Computed values

We ran HSE06-D3(BJ) on the band of the Si-O stretch of OH bonded to Hf and Si (one mode per cell) at the reacting site before the step O-HfBr3* + H2S → O-HfBr2(SH)* + HBr (earlier: HfBr4 binds at O-H and loses Br as HBr) on α-cristobalite SiO2(101) slab bearing 4.9 single silanols (≡Si-OH) per square nanometer of surface (1.6 nm² surface cell) (remark: such values missed their lab check in r2SCAN+rVV10; less sure, as it couples to atoms that were held) and found that its ω_harm is 833 1/cm.